Simulation summary

Pt2CuAl (P3m1), on the lattice of Ag2CuAl
functional: PBEsol
ρ_0λ within the basal plane: 10.11 10⁻¹⁶ Ω m²
c-axis resistivity–mean free path product: 33.10 10⁻¹⁶ Ω m²